We ran r2SCAN on Y2Rh2Zn in C2/c and found that its electron occupation of the 4d subshell per yttrium atom is 2.0, its EF-referenced center of mass of the occupied Y 4d partial DOS is -2.36 eV, its electron occupation of the 4d subshell per rhodium atom is 8.5, its EF-referenced center of mass of the occupied Rh 4d partial DOS is -2.40 eV, its electron occupation of the 3d subshell per zinc atom is 9.9 and its EF-referenced center of mass of the occupied Zn 3d partial DOS is -7.16 eV.
When Ca2MgAu3Ge4 in P-4m2 is calculated with r2SCAN, the electron occupation of the 5d subshell per gold atom is 9.6, the EF-referenced center of mass of the occupied Au 5d partial DOS is -5.21 eV, the electron occupation of the 4s subshell per germanium atom is 1.7, the EF-referenced center of mass of the occupied Ge 4s partial DOS is -8.45 eV, the electron occupation of the 4p subshell per germanium atom is 3.4 and the EF-referenced center of mass of the occupied Ge 4p partial DOS is -3.01 eV.
When CuP4S3I in Cmce is calculated with r²SCAN+rVV10, the electron occupation of the 3d subshell per copper atom is 9.7, the normalized first moment of the occupied Cu 3d projected density of states about the VBM is -2.07 eV, the electron occupation of the 3p subshell per phosphorus atom is 3.2, the electron occupation of the 3p subshell per sulfur atom is 4.3, the electron occupation of the 5p subshell per iodine atom is 5.5 and the normalized first moment of the occupied I 5p projected density of states about the VBM is -2.02 eV.
When MgCoTeO6 in P-31c is calculated with r²SCAN+U, the electron occupation of the 2p subshell per oxygen atom is 5.0 and the normalized first moment of the occupied O 2p projected density of states about the VBM is -2.70 eV.
When Cr4Ru in I4/m is calculated with r2SCAN, the electron occupation of the 3d subshell per chromium atom is 5.0, the EF-referenced center of mass of the occupied Cr 3d partial DOS is -2.65 eV, the electron occupation of the 4d subshell per ruthenium atom is 7.3 and the EF-referenced center of mass of the occupied Ru 4d partial DOS is -3.21 eV.
When Pt9Cu2In in P4/mmm is calculated with r2SCAN, the electron occupation of the 5p subshell per indium atom is 2.1 and the EF-referenced center of mass of the occupied In 5p partial DOS is -4.90 eV.
We ran r²SCAN+rVV10 on C14H15NO3S in P2_1 and found that its electron occupation of the 2p subshell per carbon atom is 2.9, its normalized first moment of the occupied C 2p projected density of states about the VBM is -5.09 eV, its electron occupation of the 1s subshell per hydrogen atom is 0.7, its normalized first moment of the occupied H 1s projected density of states about the VBM is -5.91 eV, its electron occupation of the 2p subshell per oxygen atom is 4.6 and its normalized first moment of the occupied O 2p projected density of states about the VBM is -4.34 eV.
When Ca2Co2GeC in Immm is calculated with r2SCAN, the electron occupation of the 3d subshell per cobalt atom is 8.0, the EF-referenced center of mass of the occupied Co 3d partial DOS is -1.92 eV, the electron occupation of the 4s subshell per germanium atom is 1.6, the EF-referenced center of mass of the occupied Ge 4s partial DOS is -9.00 eV, the electron occupation of the 4p subshell per germanium atom is 3.5 and the EF-referenced center of mass of the occupied Ge 4p partial DOS is -2.96 eV.
When MnCoAs in P-62m is calculated with r2SCAN, the electron occupation of the 4p subshell per arsenic atom is 4.0 and the EF-referenced center of mass of the occupied As 4p partial DOS is -5.28 eV.
We ran r2SCAN on CsTaMoO6 in Imma and found that its electron occupation of the 2p subshell per oxygen atom is 4.9 and its normalized first moment of the occupied O 2p projected density of states about the VBM is -2.14 eV.
We ran r2SCAN on CaY2Ag2 in P4/mbm and found that its electron occupation of the 4d subshell per yttrium atom is 2.2, its EF-referenced center of mass of the occupied Y 4d partial DOS is -1.49 eV, its electron occupation of the 4d subshell per silver atom is 9.7 and its EF-referenced center of mass of the occupied Ag 4d partial DOS is -5.26 eV.
When Ca5In2Si2 in Cmce is calculated with r2SCAN, the electron occupation of the 5s subshell per indium atom is 1.6, the EF-referenced center of mass of the occupied In 5s partial DOS is -5.01 eV, the electron occupation of the 5p subshell per indium atom is 2.7, the EF-referenced center of mass of the occupied In 5p partial DOS is -0.97 eV, the electron occupation of the 3p subshell per silicon atom is 4.0 and the EF-referenced center of mass of the occupied Si 3p partial DOS is -1.61 eV.
When Ag4CuF6 in P4/mnc is calculated with r²SCAN+U, the electron occupation of the 4d subshell per silver atom is 9.9, the normalized first moment of the occupied Ag 4d projected density of states about the VBM is -0.96 eV, the electron occupation of the 3d subshell per copper atom is 9.1, the normalized first moment of the occupied Cu 3d projected density of states about the VBM is -3.69 eV, the electron occupation of the 2p subshell per fluorine atom is 5.7 and the normalized first moment of the occupied F 2p projected density of states about the VBM is -3.55 eV.
We ran r²SCAN+rVV10 on Rb2ScSe3 in Cmcm and found that its electron occupation of the 4p subshell per rubidium atom is 6.0, its EF-referenced center of mass of the occupied Rb 4p partial DOS is -11.26 eV, its electron occupation of the 3d subshell per scandium atom is 1.7, its electron occupation of the 4p subshell per selenium atom is 4.8 and its EF-referenced center of mass of the occupied Se 4p partial DOS is -2.24 eV.
We ran r2SCAN on Hf2Ir3Sn2 in R3m and found that its electron occupation of the 5p subshell per tin atom is 2.8 and its EF-referenced center of mass of the occupied Sn 5p partial DOS is -4.60 eV.
When Tl2UO2Cl4 in C2/m is calculated with r²SCAN+rVV10, the electron occupation of the 6s subshell per thallium atom is 1.9, the normalized first moment of the occupied Tl 6s projected density of states about the VBM is -2.62 eV, the electron occupation of the 6p subshell per thallium atom is 0.5, the normalized first moment of the occupied Tl 6p projected density of states about the VBM is -2.28 eV, the electron occupation of the 6d subshell per uranium atom is 1.8 and the normalized first moment of the occupied U 6d projected density of states about the VBM is -3.22 eV.